Task: estimate the HSE06+D3(BJ)//r²SCAN+rVV10 result for a cluster of 4 Ir atoms on α-cristobalite SiO₂(101) with 4.9 surface Cl per nm² (most stable cluster geometry obtained, surface reaction not included) (remark: the same calculation in r2SCAN+rVV10 missed its lab check; includes a change of depth between the clusters; a much lower form may have been missed; rests on an intact structure that is metastable against reacting with the surface; the flat form may be barely stable, or a saddle; the heaped form may be barely stable, or a saddle).
Answer: E_2 + E_2 − EN (adsorbed clusters, N the total number of atoms) 3.43 eV